First-principles data

## 4-layer stack of H-MoTe2 in AbA BcB AbA BcB stacking, sites lettered from the bottom, anions in capitals, doped by two symmetric gates, carriers at 300 K, atoms held fixed
rev-vdW-DF2 results
remark: not checked against measurements
share of the carriers on layer 1 from the bottom with 0.3×10¹³ electrons per cm²: 0.17
share of the carriers on layer 2 from the bottom with 0.3×10¹³ electrons per cm²: 0.30
share of the carriers on layer 3 from the bottom with 0.3×10¹³ electrons per cm²: 0.40
share of the carriers on layer 4 from the bottom with 0.3×10¹³ electrons per cm²: 0.14
share of the carriers on layer 1 from the bottom with 1×10¹³ electrons per cm²: 0.19
share of the carriers on layer 2 from the bottom with 1×10¹³ electrons per cm²: 0.29

## polar orthorhombic (Pca21) HfO2 with Y on 6.25% of the cation sites and compensating vacancies on 1.56% of the O sites, with the dopants filling adjacent cation planes in turn, normal to the polar phase's b axis, stress-free, Hf30Y2O63 cell, uniform polarization reversal through the tetragonal structure
r²SCAN+rVV10 results
volume per cation site (at the transition state): 33.42 Å³
calculated band gap (at the transition state): 4.29 eV

## clean (110) surface of RuAl, O atom (bonded to C, and to Ru of the surface; one of 2 alike) of intact adsorbed CoCp(CO)2, coverage 1.00 per nm²
r²SCAN ΔSCF on r²SCAN+rVV10 geometries results
remark: not checked against measurements
core-level O 1s binding-energy shift (relative to O bonded to C in gaseous CoCp(CO)2, after adding the adsorbate-free surface's work function): -3.44 eV
initial-state part of the O 1s shift (relative to O bonded to C in gaseous CoCp(CO)2, after adding the adsorbate-free surface's work function): -0.24 eV
final-state (screening) part of the O 1s shift (relative to O bonded to C in gaseous CoCp(CO)2, after adding the adsorbate-free surface's work function): -3.20 eV

## wurtzite AlN (space group P6<sub>3</sub>mc), C<sub>Al</sub> defect, charge +2, spin 1/2, about Cs symmetry, nucleus: Al with 4 N at 1.85 to 2.04 Å, 5.15 Å from the atom with the most spin, mean of 2 alike
r²SCAN on HSE06 geometries results
remark: the isotropic part lacks core polarization
isotropic ²⁷Al hyperfine coupling a: -1.81 MHz
axial ²⁷Al hyperfine coupling b (A∥ = a + 2b): 0.27 MHz

## H atom loss from gaseous SeH(NCO) to form Se(NCO)
PBE0-D3(BJ)//ωB97X-D3(BJ) results
remark: not checked against measurements
bond dissociation energy at 0 K: 2.90 eV

## amorphous Ta<sub>2</sub>O<sub>5</sub> surface with an OH density of 4.7 nm⁻², reaction O-H* + MoO2Cl2 → O-MoO2Cl* + HCl, 1.27 nm² cell, gas at 10 Pa
transition-state theory on rev-vdW-DF2//r²SCAN+rVV10 results
remark: this method missed its lab check on sticking probabilities; a higher saddle may lie on the way; a lower path may exist; a proton moves first, over the path's highest saddle; includes a surface proton's move; one patch of a glass that a learned potential made; other bonds change too; the slab has a lower form; with estimated vibrations
log10 of the net rate per site in s⁻¹, ignoring competing reactions (150 °C): 4.3
log10 of the net rate per site in s⁻¹, ignoring competing reactions (250 °C): 4.2
log10 of the net rate per site in s⁻¹, ignoring competing reactions (350 °C): 4.2
log10 of the net rate per site in s⁻¹, ignoring competing reactions (450 °C): 4.1

## amorphous In-Zn oxide (In:Zn = 1:3), 11 non-hydroxyl O atoms (those within 4 Å of the defect) at interstitial H (charge -1; as a hydroxyl; nearest metals Zn at 2.2 Å, Zn at 2.3 Å, Zn at 2.4 Å, Zn at 2.6 Å and In at 2.8 Å)
r2SCAN results
remark: not checked against measurements; a learned potential made the glass; it may ionize in a larger cell; metals trap two of the electrons, and in HSE06 such forms are almost never as stable as charge +1; without the cell's charged background, about 0.2 eV higher per unit of positive charge
mean initial-state O 1s binding-energy shift (relative to the same atoms without the defect): -0.10 eV

## organosilicate glass (SiCOH) with CH2 as a quarter of its bridges (modelled as Si32C16O48H32), one H2O molecule, at one cell's bottleneck, in a ring of 7 Si and 7 O atoms, centred 2.32 Å from the nearest atom of the undisturbed glass, closest contact H to O 1.78 Å
transition-state theory on r²SCAN+rVV10 results
remark: not checked against measurements; the glass is a bond-switching model; uncertain by an order of magnitude or more; a real film may be far more permeable
log10 of the permeability in mol/(m s Pa) (that cell's, dilute gas, 200 °C): -15.1
log10 of the permeability in mol/(m s Pa) (that cell's, dilute gas, 400 °C): -15.2